Simulation summary

rhombohedral CdInSbTe in R3m | r2SCAN | bulk modulus B 42 GPa
tetragonal Ag$_4$TeSe$_5$ in I4/m | r2SCAN+rVV10 | bulk modulus B 75 GPa